## amorphous phase of In-Ga-Zn-O with 3:1:2 cation stoichiometry, O atom (bonded to 1 In, 1 Ga and 2 Zn at 1.90 to 2.17 Å), undefected host, quenched structure no. 2
LAK on r2SCAN geometries results
remark: such values missed their lab check; a learned potential made the glass
¹⁷O quadrupole coupling C_Q (eQV_zz/h): -2.90 MHz